ZnAlON (space group P41) | r²SCAN | rigidity modulus 65 GPa | elastic modulus (E) 170 GPa
NaBiTe2 (space group C2/c) | r2SCAN+rVV10 | rigidity modulus 13 GPa | elastic modulus (E) 32 GPa
N2 Sc2 Sn2 Ta1 (space group P-6m2) | r²SCAN | rigidity modulus 89 GPa | elastic modulus (E) 220 GPa
orthorhombic BaGeO3 | r²SCAN | rigidity modulus 26 GPa | elastic modulus (E) 68 GPa
Mg1 O30 Ti12 Zn5 (space group Pm) | r²SCAN | rigidity modulus 70 GPa | elastic modulus (E) 187 GPa
Al1 As10 Ga7 In2 (space group P1) | r2SCAN+rVV10 | rigidity modulus 43 GPa | elastic modulus (E) 107 GPa
Cs1 Te3 Y1 Zn1 (space group Cmcm) | r2SCAN+rVV10 | rigidity modulus 15 GPa | elastic modulus (E) 36 GPa
Ac4 F3 Sb3 (space group R-3m) | r²SCAN | rigidity modulus 27 GPa | elastic modulus (E) 71 GPa
C3 Nb2 Ti2 (space group C2/m) | r²SCAN | rigidity modulus 135 GPa | elastic modulus (E) 336 GPa
Ge2 Hf13 N12 (space group R-3m) | r²SCAN | rigidity modulus 157 GPa | elastic modulus (E) 388 GPa
As1 Bi1 O3 (space group P2_12_12) | r²SCAN | rigidity modulus 18 GPa | elastic modulus (E) 44 GPa
S24 Sc4 Zr9 (space group C2/m) | r2SCAN+rVV10 | rigidity modulus 26 GPa | elastic modulus (E) 64 GPa
Ni4 O11 Re2 (space group P321) | r2SCAN+U+rVV10 | rigidity modulus 28 GPa | elastic modulus (E) 70 GPa
Ba1 Hf2 O6 Sr1 (space group P4/mmm) | r²SCAN | rigidity modulus 107 GPa | elastic modulus (E) 266 GPa
Ni17 Pr2 (space group P6_3/mmc) | r²SCAN | rigidity modulus 78 GPa | elastic modulus (E) 202 GPa
Be3 Tc1 (space group P6_3/mmc) | r²SCAN | rigidity modulus 59 GPa | elastic modulus (E) 159 GPa